Computed values

* BaTiAs2O8 in P-3: DFT (PBEsol) onset of strong absorption (10 per μm) 3.365 eV, reflectance at 589 nm 13.71 %, refractive index at 589 nm 2.176, extinction coefficient at 589 nm 0.000, refractive index at 193 nm 1.813, extinction coefficient at 193 nm 0.939